Simulation summary

AlGeTe3 in C2/m by r2SCAN+rVV10 -> average distance from Ge to its 4 nearest neighbors 2.533 Å
rhombohedral Ir1 K1 S2 in R3m, No. 160 by DFT-r2SCAN -> computed minimum direct band gap 1.605 eV
tetragonal Cd1 Te2 Zn1 in I-42d, No. 122 by SCAN -> computed bandgap energy 1.19 eV
Cu2CdSiSe4 in Pmn21, +1% uniaxial strain along [010] by DFT-HSE06 -> largest Se–ligand distance in the first coordination shell 2.684 Å, mean transverse strain ε_trans -0.292 %
L11 PtPd by DFT-HSE06 -> average volume per atom 15.0 Å³/atom
rhombohedral Ca2 Cd1 O6 Se1 in R-3, No. 148 by DFT-HSE06 -> bulk modulus 132 GPa
Sc2HfAu in P4/mmm by DFT (LDA) -> formation energy -0.42 eV atom⁻¹
cubic Cr2 V1 in Fd-3m, No. 227 by DFT-r2SCAN -> density of states within about 0.2 eV of the Fermi energy 1.224 states/eV per atom
tetragonal Cu5 Se1 Zn1 in P4/mmm, No. 123, with the lattice vectors of Ni5ZnSe by DFT-r2SCAN -> average nearest-neighbour interatomic distance 2.417 Å, mean radius of the first coordination shell around the copper site 2.476 Å
Pb2CdSnSe4 in R-3m by DFT-HSE06 -> formation energy -0.55 eV atom⁻¹
rhombohedral O6 Pb1 Sc2 Sn1 in R3, No. 146 by DFT-r2SCAN -> average volume per atom 13.1 Å³/atom
orthorhombic Ag1 Au1 Cu2 Si4 Sr2 in C222, No. 21 by DFT-HSE06 -> formation energy -0.35 eV atom⁻¹
tetragonal Co1 Zn3 in I4/mmm, No. 139 by PET-OMat-S (machine-learned potential) -> average volume per atom 13.1 Å³/atom
tetragonal Ba2 Mo1 O4 in I4/mmm, No. 139 by RPA@r2SCAN (remark: doubtful: it includes the strain energy of another functional's geometry) -> formation energy -2.65 eV atom⁻¹
AgAsO3 in C2/m by GAM (remark: doubtful) -> hole conductivity effective mass (directional harmonic mean) 1.052 m₀
rhombohedral Cd5 Se2 Te3 in R3m, No. 160 by PET-MAD-S 1.6 (machine-learned potential) -> min. optical phonon freq. at Γ (imag. as negative) 17.78 cm^-1